Simulation summary

Within r²SCAN+rVV10, Rb2In2As2O (space group C2/m, monoclinic) is found to have a formation energy of -0.93 eV atom⁻¹.
BaCuMnSe3 (space group Cmcm, orthorhombic) was studied in r2SCAN meta-GGA, where its average volume per atom equals 23.4 Å3/atom.
Within r²SCAN+rVV10, SnAsN (space group P21/c, monoclinic) is found to have an average Bader charge of Sn of 0.70 e, an average Bader charge of As of -0.67 e and an average Bader charge of N of -0.02 e.
Be(H2PO2)2 (space group P41212, tetragonal) was studied in r²SCAN+rVV10 shifted to the HSE06 gap, where its refractive index for 589 nm light polarised normal to the c axis equals 1.60 and its refractive index along the c axis at 589 nm equals 1.58.